DFT results

Hg$_4$CdMgP$_4$ [C2/m, #12] / r2SCAN / mean distance from the Hg site to its 7 nearest neighbours: 2.947 Å